DFT results

At the r2SCAN meta-GGA level, a neutral vacancy on the O sublattice (5-fold site) in strontium chromium oxide Sr3Cr2O8 in R-3m, rhombohedral (calculated in a cell of 26 atoms) shows an electronic DOS in a window of about ±0.4 eV centered on the Fermi energy of 0.198 states/eV per atom, a spin polarisation near the Fermi level of 99.92 %, a total spin moment per cell of 6 μB and a max. atomic spin moment m_s of 1.577 μB. According to r2SCAN meta-GGA, Y6AsBi4Sb in C2, monoclinic has an electronic DOS in a window of about ±0.4 eV centered on the Fermi energy of 0.127 states/eV per atom and a mixing energy relative to Y6AsSb5 and Y6AsBi5 in the C2/m structure of 1.395 meV/atom.